At the r2SCAN on HSE06 geometries level, Nb_Hf-Y_Hf in baddeleyite-type HfO2 (charge -1, spin 1/2, about C1 symmetry, nucleus: Nb with 7 O at 2.00 to 2.26 Å, part of the defect and with the most spin) (remark: transition-metal guests' couplings missed their lab check; much of the isotropic part may be the PAW potential's error; the PAW potential put a test molecule's isotropic part far off; the orbital term is left out, and may be large; in a test radical the isotropic part was over 25% off the all-electron value) shows a ⁹³Nb isotropic hyperfine coupling constant of -269 MHz.

According to r2SCAN+rVV10, a freestanding anatase (I41/amd) TiO2 (101) slab with 4 cation layers (2×1 cell, with 1 × (O replaced by 2 Cl) on each face per 39 Å² cell) (remark: not checked against measurements) has an average cation Bader charge in cation layer 1 from the surface (averaged over both surfaces) of 2.29 e and an average cation Bader charge in cation layer 2 from the surface (averaged over both surfaces) of 2.35 e.

According to DFT-PBEsol, the band of the O-H stretch of weakly hydrogen-bonded OH bonded to Si (the lower in wavenumber of 2 such; one mode per cell) at the reacting site before the step O-SiMe3* + ZrCl4 → O-ZrCl3* + SiMe3Cl (earlier: SiMe3(NMe2) binds at O-H and loses NMe2 as HNMe2) on alpha-cristobalite SiO2 (101) surface carrying 4.9 × 10¹⁴ single silanols/cm² (1.6 nm² cell) (remark: such values missed their lab check in r2SCAN+rVV10) has a harmonic vibrational wavenumber ν̃ of 3506 1/cm.

According to LAK on r2SCAN geometries, a Zn atom (bonded to 4 O; 2.86 Å from the defect) at an O vacancy (charge +2; the missing O was bonded to 1 In and 3 Zn; nearest metals Zn at 2.0 Å, Zn at 2.0 Å, In at 2.4 Å, Zn at 2.5 Å and Zn at 2.9 Å) in amorphous In-Ga-Zn oxide (In:Ga:Zn = 1:3:6) (remark: such values missed their lab check; a learned potential made the glass) has a C_Q(⁶⁷Zn) of -31.3 MHz.

According to r2SCAN-D4/SMD//B3LYP-D4, HF2⁻ attack on cluster-modeled low-k organosilicate (Si(CH3)(OH)2-OSiH3) in water with Si-O bond rupture (4 further explicit waters, etchant at 1 mol/L, associative path) (remark: this method missed its lab check) has an overall free-energy barrier ΔG‡ (25 °C, largest climb from the reactants or any earlier minimum) of 48.3 kJ/mol and a log10 of the pseudo-first-order Eyring rate constant per bond in s⁻¹ at 25 °C and 1 mol/L etchant of 4.3.

At the DD-PBE0 on HSE06 geometries level, Ti on Hf's site next to interstitial H in HfZrO4 [Pc] (polar orthorhombic phase, Hf and Zr in alternate (001) planes, charge 0, spin 1/2, about C1 symmetry, nucleus: H with 1 O at 0.97 Å, 1 Ti at 2.30 Å and 1 Zr at 2.44 Å, part of the defect, 2.3 Å from the atom with the most spin) shows an isotropic ¹H HFCC a_iso of 4.47 MHz, a ¹H anisotropic hyperfine constant b (A∥ = a + 2b) of 6.78 MHz and a ∫(ρ↑ − ρ↓) dV over the atom's Voronoi cell of 0.011 electrons.

At the rev-vdW-DF2 level, the reaction Ru(cymene)(chd)* → Ru(chd)* + cymene* on Ru(0001) precovered with 5.0 O per nm² (1.59 nm² cell, chd: 1,3-cyclohexadiene, cymene: p-cymene) (remark: this method missed its lab check on clean surfaces' barriers; the clean surface's value is doubtful; DFT didn't follow the whole path) shows a transition-state energy relative to that on the clean surface, both referenced to the gas phase of 0.25 eV.

According to B2GP-PLYP-D3(BJ)//ωB97X-D3(BJ), gaseous Ge(OH)(iPr-amd) (name: (N,N'-diisopropylacetamidinato)(hydroxo)germanium) (remark: not checked against measurements) has an IE_v of 7.93 eV and an IP_ad of 7.28 eV.